DFT results

| Formula | Space group | System | experiment | Functional | Remark | Result |
|---|---|---|---|---|---|---|
| PbBiO$_2$F | No. 2 | - | - | DD-r²SCANH with spin-orbit coupling | - | computed electronic band gap 3.70 eV |
| Li$_{11}$Be$_2$N$_5$ | No. 160 | - | - | HSE06 | - | computed electronic band gap 2.48 eV |
| YbPtIn$_2$ | No. 63 | - | - | r2SCAN | - | mass per unit volume 11.15 g/cm³; E$_{coh}$ per atom 3.97 eV atom⁻¹; DOS at the Fermi level 0.75 per eV per atom |
| TaVC$_2$ | No. 123 | - | - | r2SCAN | - | mass per unit volume 10.35 g/cm³; energy above the lowest-energy combination of other phases 66 meV/atom; DOS at the Fermi level 0.34 per eV per atom |
| AgZnVO$_4$ | No. 7 | - | - | r2SCAN | - | incompressibility 55 GPa |
| ordered MnTe$_{0.75}$S$_{0.25}$ | No. 63 | - | - | r²SCAN+rVV10 | - | formation energy per atom -0.64 eV atom⁻¹ |
| BaLu$_2$F$_8$ | No. 12 | - | - | r2SCAN | - | mass per unit volume 7.15 g/cm³; energy above the lowest-energy combination of other phases -17 meV/atom; E$_{coh}$ per atom 5.99 eV atom⁻¹ |
| KS | P-62m | - | - | r2SCAN | - | G 11 GPa; Young's modulus E 27 GPa |
| TlBSe$_3$ | No. 9 | - | - | r²SCAN+rVV10 | - | incompressibility 27 GPa |
| Ta$_2$Si | No. 180 | non-spin-polarized | - | PBE | - | volume 16.2 Å^3/atom |
| BaPrNi$_2$O$_6$ | No. 148 | - | - | r2SCAN | 4f moments left out; the magnetic order is undecided | net magnetization 0.10 μ_B/atom |
| Heusler Ni$_2$NbGa | No. 225 | - | - | r2SCAN | - | mass per unit volume 8.90 g/cm³; E$_{coh}$ per atom 5.00 eV atom⁻¹; DOS at the Fermi level 0.52 per eV per atom |
| K$_2$PdH$_4$ | No. 123 | - | - | r²SCANh | - | volume 18.2 Å^3/atom |
| MnPdF$_4$ | No. 31 | element: Pd | - | r²SCAN+U+V (U and V by linear response) | - | highest r2SCAN+U+V on-site magnetic moment 4.24 μ_B |
| Ca$_2$Be(BO$_3$)$_2$ | No. 5 | - | - | r²SCAN+rVV10 | - | volume 11.7 Å^3/atom |
| Li$_3$B$_2$O$_4$F | No. 72 | - | - | r2SCAN | - | net magnetization 0.00 μ_B/atom |
| ordered HfBr$_{1.5}$Cl$_{1.5}$ | No. 59 | - | - | HSE06 | - | computed electronic band gap 0.74 eV |
| AlAsO$_4$ | No. 13 | - | - | PBE | - | net magnetization 0.00 μ_B/atom |
| TlBi$_2$O$_4$Br | No. 129 | - | - | r²SCAN+rVV10 | the magnetic order is undecided | largest site-resolved magnetic moment 0.07 μ_B; μ_0M_s 0.01 T; spin polarization ratio at the Fermi energy (absolute value) 54 %; lowest energy among non-FM spin configurations, referenced to FM 0.0 meV per magnetic atom |
| rutile FeF$_2$ | - | - | - | a study of an altermagnet's splitting in HSE06 (with r²SCAN+U's k-mesh correction) | - | average altermagnetic splitting ⟨ΔE⟩ from HSE06 0.011 eV |
| BiCuSCl$_2$ | No. 63 | - | - | r²SCAN+rVV10 | - | formation energy per atom -0.78 eV atom⁻¹ |
| ZnVF$_6$ | No. 2 | - | - | r²SCAN+U | the magnetic order is undecided | net magnetization 0.12 μ_B/atom |
| MnFeAs | Pnma | - | - | r2SCAN | - | formation energy per atom -0.22 eV atom⁻¹ |
| HgCl2 | Pnma | - | formation enthalpy -224.3 kJ/mol (298.15 K) | r²SCAN+D4 | - | formation energy per atom -0.84 eV atom⁻¹ |
| Fe$_8$Si$_3$O$_{16}$ | No. 6 | - | - | HSE06 | - | computed minimum vertical gap between the valence and conduction bands 1.11 eV; mass per unit volume 4.75 g/cm³ |
| Cu$_4$SiAs$_2$P$_6$ | No. 15 | - | - | HSE06 | - | formation energy per atom -0.16 eV atom⁻¹ |
| ThTiCl8 | C2 | - | - | HSE06 | - | computed minimum vertical gap between the valence and conduction bands 3.55 eV |
| HgZr$_5$Se$_4$ | No. 160 | - | - | r2SCAN | - | incompressibility 117 GPa |
| (111)-oriented L12 TaIr$_3$ surface | No. 221 | - | - | r2SCAN | - | work function 5.34 eV |
| K$_2$LiVCl$_6$ | No. 12 | - | - | r²SCAN+U+rVV10 | - | net magnetization 0.00 μ_B/atom |
| rock-salt VN | No. 225 | - | - | derived from PBE and from the RPA on formation and cohesion (on PBE's orbitals) | - | RPA correction to the formation energy -0.05 eV atom⁻¹ |
| Mn$_2$NiGe | No. 123 | - | - | r2SCAN | - | lowest energy among non-FM spin configurations, referenced to FM -85 meV per magnetic atom |